| crystal | space group | functional | result |
|---|---|---|---|
| Sr12Pd7 | P-6, #174 | r2SCAN meta-GGA | magnetization M 0.00 μ_B/atom |
| Ti2FeCo2Sb2 | P-4m2, #115 | r²SCAN+rVV10 | highest magnetic moment on any atom 1.98 Bohr magnetons; Js 0.25 T; absolute DOS spin polarization at EF 36 %; energetic preference for ferromagnetism over the lowest-lying alternative ordering 12 meV per magnetic atom |